Calculated properties

1. orthorhombic HoRuSi (Pnma): r²SCAN volume 17.5 Å³ per atom
2. AgPu(PO4)2 (P-1): r²SCAN energy of formation -2.30 eV per atom
3. NbCuAl (Amm2): r²SCAN mean Bader charge (Nb) 0.60 e, mean Bader charge (Cu) -1.19 e, mean Bader charge (Al) 0.66 e
4. monoclinic CsI8Na2Np (P2/m): r2SCAN+U energy of formation -1.22 eV per atom
5. tetragonal Cu2Sn (P4/nmm): r²SCAN wavelength (dip in reflectance) 550 nm, reflectance (dip in reflectance) 57 %
6. rhombohedral Ca2Ga2Mg2Sr (R-3m): r²SCAN field gradient Vzz (Sr) -1.82 ×10²¹ V/m², field gradient's asymmetry (Sr) 0.00, quadrupole coupling size (Sr) 13.4 MHz, highest NQR line (Sr) 2.23 MHz, field gradient Vzz (Ca) 0.14 ×10²¹ V/m², field gradient's asymmetry (Ca) 0.00
7. CdNi2Cl6 (P-31m): r2SCAN+U+rVV10 energy of formation -1.13 eV per atom
8. tetragonal Pd3V2 (I4/mmm): r²SCAN electrons per atom (filled shells, V 3d) 3.8, band centre from the Fermi level (filled shells, V 3d) -1.80 eV, electrons per atom (filled shells, Pd 4d) 9.3, band centre from the Fermi level (filled shells, Pd 4d) -3.47 eV
9. monoclinic BaO3Si (P2_1/c): r²SCAN mean Bader basin volume (Ba) 24.1 Å³, mean Bader basin volume (Si) 2.9 Å³, mean Bader basin volume (O) 16.7 Å³
10. monoclinic C18H24N6NiS4 (C2): r2SCAN+rVV10 hole mass (along a) 33 m_e
11. rhombohedral LaO3Ti (R-3c): r2SCAN+U field gradient Vzz (La) 10.3 ×10²¹ V/m², field gradient's asymmetry (La) 0.00, quadrupole coupling size (La) 51.2 MHz, highest NQR line (La) 11.0 MHz, field gradient Vzz (Ti) -6.00 ×10²¹ V/m², field gradient's asymmetry (Ti) 0.00
12. cubic Eu3Ge13Os4 (Pm-3n): r²SCAN energy of formation -0.24 eV per atom
13. Li4(O2)3 (Cc): HSE06 sizes of the largest moments within atomic spheres (O) 0.32 μB
14. orthorhombic GaGePt2 (Pmmn): r²SCAN mean Bader basin volume (Pt) 20.6 Å³, mean Bader basin volume (Ga) 12.9 Å³, mean Bader basin volume (Ge) 13.8 Å³
15. rhombohedral MoO6Sc3 (R-3): r2SCAN+U mean Bader charge (Sc) 2.10 e, mean Bader charge (Mo) 1.93 e, mean Bader charge (O) -1.37 e
16. hexagonal AsF5 (P6_3/mmc): r2SCAN+rVV10 gap slope with pressure -25.2 meV/GPa, calculated gap slope with log volume 0.40 eV, calculated least direct gap slope with log volume 0.40 eV, hydrostatic bulk modulus 15.8 GPa
17. monoclinic B3Fe4 (C2/c): r²SCAN net moment 1.23 μB per atom
18. KLiZrO3 (Cmcm): r²SCAN mean Bader charge (K) 0.85 e, mean Bader charge (Li) 0.86 e, mean Bader charge (Zr) 2.60 e, mean Bader charge (O) -1.44 e
19. NiRh3Ga (Cmcm): r²SCAN log moment slope with log volume 3.74, hydrostatic bulk modulus 228 GPa
20. triclinic K2Mg(SO4)2·2H2O (P-1): r²SCAN mean electron mass 0.52 electron masses
21. Ra2ScUO6 (Fm-3m): r2SCAN+U mean Bader charge (Ra) 1.61 e, mean Bader charge (Sc) 2.11 e, mean Bader charge (U) 2.74 e, mean Bader charge (O) -1.34 e
22. Sr2MgCu2 (P4/mbm): r²SCAN width of hyperbolic range 0.00 eV, mean interband ε2 from 800 to 2500 nm 34
23. orthorhombic Al5CuRh6 (Cmmm): r²SCAN permittivity at 633 nm (ε1) 0.85, permittivity at 633 nm (ε2) 19
24. trigonal MnO6RhSr (P312): r2SCAN shifted to the HSE06 gap refractive index at long wavelengths 2.84, electronic permittivity 8.09, refractive index at 589 nm 3.91, birefringence at long wavelengths 0.390, birefringence at 589 nm 0.747, onset of direct absorption at 1 per μm 1.41 eV